First-principles data

We ran r2SCAN meta-GGA on tetragonal TaNiCu2 (P4/mmm) and found that its DOS near E_F (about ±0.2 eV) is 0.660 states/eV per atom, its ⟨v_F⟩ is 3.418 10⁵ m/s, its orientationally averaged unscreened plasma frequency is 4.992 eV, its Drude ħω_p (ab-plane component) is 5.449 eV, its Drude plasma frequency for light polarized along c is 3.921 eV and its product of resistivity and electron mean free path, averaged over directions is 9.411 10⁻¹⁶ Ω m².
We ran HSE06 hybrid DFT on orthorhombic RbHg2InSe4 (I222) and found that its average volume per atom is 33.8 Å^3/atom.
When CaAlGa3O7 (P1) is calculated with r2SCAN meta-GGA, the average volume per atom is 13.2 Å^3/atom.
We ran HSE06 hybrid DFT on L21 MnRh2Sn and found that its computed band gap is 0.00 eV.
When tetragonal MgCdHg2Te4 (P-42m) is calculated with DFT-LDA, the electron effective mass is 0.04 m₀.
We ran PET-OMat-S (machine-learned potential) on tetragonal Mn2AlSi (P4/mmm) and found that its arithmetic mean of the Voigt and Reuss shear moduli is 76.79 GPa, its Young's modulus E in the Hill approximation is 199.6 GPa, its elastic stiffness coefficient c11 is 220.3 GPa, its elastic stiffness coefficient c12 is 148.2 GPa, its elastic stiffness coefficient c13 is 124.9 GPa and its elastic stiffness coefficient c33 is 256.9 GPa.
When Hf4Sn2Bi3Sb3 (Fmm2) is calculated with r2SCAN+SOC, the average volume per atom is 24.9 Å^3/atom.
When Sc3AsS2Se4 (Cm) (+2.25% uniaxial strain along [010], other dimensions held) is calculated with r2SCAN+D3(BJ), the nearest-neighbor distance averaged over all atoms is 2.544 angstrom, the minimum first-shell coordination distance d_min of As is 2.413 angstrom and the longest As bond length in the first coordination shell is 2.539 angstrom.
When trigonal NiSe2 (P-3m1) (+2.4% biaxial strain in the (0001) plane, other dimensions held) is calculated with HISS+SOC, the computed band gap is 0.00 eV.
We ran DFT-LDA on SrMgPt2Sn (I-4m2) and found that its DOS near E_F (about ±0.2 eV) is 0.433 states/eV per atom.
We ran HSE06 hybrid DFT on hexagonal LaPdSi (P-6m2) (-1.2% uniaxial strain along [1-100]) and found that its DOS near E_F (about ±0.2 eV) is 0.530 states/eV per atom, its ⟨v_F⟩ is 5.308 10⁵ m/s, its energy relative to the unstrained structure is 0.961 meV atom⁻¹ and its σ (uniaxial, tension positive) is -1.029 GPa.
When cubic ZrRu2Si (Fm-3m) is calculated with GGA-PBEsol, the computed minimum direct energy gap is 0.347 eV.
When trigonal SrOs2O6 (P-31m) (+0.5% biaxial strain in the (0001) plane) is calculated with r2SCANh, the energy relative to the unstrained structure is 0.594 meV atom⁻¹ and the mean in-plane stress (negative in compression) is 1.405 GPa.
We ran MS-PBEl on tetragonal Sr2Ca2SbBiO (I4mm) (-2% uniaxial strain along [001]) and found that its average volume per atom is 28.9 Å^3/atom.
We ran MS-B86bl on MoTaW4 (Cmmm) and found that its DOS near E_F (about ±0.2 eV) is 0.387 states/eV per atom.
When BaZrCu (P4/nmm) (on the lattice of BaZrPt) is calculated with r2SCAN meta-GGA, the nearest-neighbor distance averaged over all atoms is 2.942 angstrom and the mean bond length between the Cu site and its 4 nearest neighbours is 2.705 angstrom.
When tetragonal Cu2CdSiS4 (I-42m) is calculated with AK13, the hole eff. mass (directional harmonic avg.) is 0.913 m₀.
We ran DFT-LDA on RbAlSi (P63/mmc) and found that its arithmetic mean of the Voigt and Reuss shear moduli is 24.63 GPa, its Young's modulus E in the Hill approximation is 60.30 GPa, its elastic stiffness coefficient c11 is 108.8 GPa, its elastic stiffness coefficient c12 is 34.57 GPa and its elastic stiffness coefficient c13 is 7.08 GPa.
When tetragonal Tl4BiSb3 (I4/mmm) is calculated with vdW-DF-cx, the DOS near E_F (about ±0.2 eV) is 0.542 states/eV per atom.
We ran GGA-PBEsol on monoclinic V2Al3 (C2/m) and found that its average volume per atom is 14.2 Å^3/atom.
We ran r2SCAN0 on LiMgSb (P63mc) and found that its computed minimum direct energy gap is 3.042 eV.
When monoclinic Cd2Si2PSb2As (C2) is calculated with MACE-MPA-0 (machine-learned potential), the formation enthalpy is -0.03 eV per atom.
When WTi4 (C2/m) is calculated with r2SCAN+SOC, the DOS near E_F (about ±0.2 eV) is 1.355 states/eV per atom.
We ran SevenNet-l3i5 (machine-learned potential) on orthorhombic VRh (Cmmm) (-0.8% uniaxial strain along [001]) (remark: without LO-TO splitting) and found that its highest-frequency Γ mode without LO–TO splitting is 250 cm⁻¹.
When cubic CsPN2 (Fd-3m) is calculated with MACE-MPA-0 (machine-learned potential), the longitudinal sound velocity v_l (polycrystalline) is 7.374 km s⁻¹, the v_t (polycrystal) is 4.657 km s⁻¹ and the elastic Debye temperature θ_D is 626.5 K.
When Ti3GaAl2 (Cmmm) is calculated with HSE06 hybrid DFT, the DOS near E_F (about ±0.2 eV) is 0.521 states/eV per atom, the arithmetic mean of the Voigt and Reuss shear moduli is 84.96 GPa, the Young's modulus E in the Hill approximation is 207.6 GPa, the VRH Poisson's ratio is 0.222, the longitudinal sound velocity v_l (polycrystalline) is 7.130 km s⁻¹ and the v_t (polycrystal) is 4.263 km s⁻¹.
When cubic TaMn4Ru (F-43m) (-2% biaxial strain in the (111) plane) is calculated with HSE06 hybrid DFT, the DOS near E_F (about ±0.2 eV) is 0.478 states/eV per atom, the energy relative to the unstrained structure is 16.04 meV atom⁻¹ and the mean in-plane stress (negative in compression) is -10.87 GPa.
When ScAgGa (P-6m2) (-0.75% uniaxial strain along [1-100]) is calculated with HISS (remark: without LO-TO splitting), the highest-frequency Γ mode without LO–TO splitting is 221 cm⁻¹.
We ran DFT-LDA on hexagonal HfPtGe (P-62m) (remark: doubtful: it includes the strain energy of another functional's geometry) and found that its formation enthalpy is -0.92 eV per atom.
When V2NiPd5 (I4/mmm) is calculated with DFT-LDA (remark: doubtful: it includes the strain energy of another functional's geometry), the energy relative to the composition-weighted average of VPd3 and VNi3 in their Pm-3m forms is 35.70 meV atom⁻¹.
When orthorhombic HfTaSi (Ima2) is calculated with GGA-PBEsol, the average volume per atom is 16.9 Å^3/atom.
When orthorhombic SnZn4Te5 (Imm2) is calculated with HSE06 hybrid DFT (remark: without LO-TO splitting), the highest-frequency Γ mode without LO–TO splitting is 185 cm⁻¹.